First-principles data

| Crystal | Symmetry | System | Theory | Remark | Enthalpy of formation [eV per atom] |
|---|---|---|---|---|---|
| monoclinic Sn3Li2SiTe6 | C2/m | - | PET-OMAD-S (machine-learned potential) | - | -0.37 |
| monoclinic CdSn5Se6 | C2/m | - | r2SCAN | - | -0.44 |
| tetragonal InAlGa2Cu4Pd4Ti4 | I-42m | - | r2SCAN | - | -0.49 |
| monoclinic VMo2WO8 | P2/m | - | LDA | doubtful: it includes the strain energy of another functional's geometry | -2.46 |
| monoclinic Nb3Sr2O8 | C2/m | - | SCAN+rVV10 | doubtful: it includes the strain energy of another functional's geometry | -3.04 |
| monoclinic SnPb2CdS4 | C2/m | - | TM | doubtful: it includes the strain energy of another functional's geometry | -0.56 |
| monoclinic Ga2Ti4S | C2/m | - | r2SCAN | - | -0.78 |
| monoclinic TaZrHfSe6 | Cm | - | rVV10 | - | -1.08 |
| In3Al2As2Sb3 | Cm | - | r2SCAN | - | -0.31 |
| monoclinic LaSrO4 | C2/m | C2/m chemical order, 54% hetero-pairs | LDA | doubtful: it includes the strain energy of another functional's geometry | -2.69 |
| tetragonal Al3CuRh2 | P4/mmm | - | r2SCAN | - | -0.87 |
| monoclinic Ga2Mn2Y2Si | C2/m | - | PBEsol | - | -0.39 |
| orthorhombic AuRhMg4 | Cmmm | - | r2SCAN | - | -0.42 |
| hexagonal SnAgSr | P-6m2 | - | LDA | - | -0.56 |
| trigonal Sn2Pb4S3Te3 | P3m1 | - | PBEsol | - | -0.42 |
| tetragonal CuYSi | P4/nmm | - | PET-OMat-S (machine-learned potential) | - | -0.64 |